First-principles data

* SiOCH model surface of methylated a-SiO2 (2.8 Si-CH3/nm², 1.4 OH/nm²), reaction OH* + AcOH → OAc* + H2O (AcOH = acetic acid), cell footprint 1.45 nm²: HSE06-D3(BJ)//r2SCAN+rVV10 (remark: not checked against measurements; one patch of a glass that a learned potential made; the slab may have a lower form) reaction energy (from the separated reactants to the adsorbed products) -0.33 eV, reaction energy (from the separated reactants to the separated products) 0.06 eV, desorption energy of the gaseous product 0.39 eV
* dissociation of adsorbed SiF into adsorbed F and Si on Mo(110): rev-vdW-DF2 (remark: not checked against measurements) reaction energy (each species adsorbed separately) 0.21 eV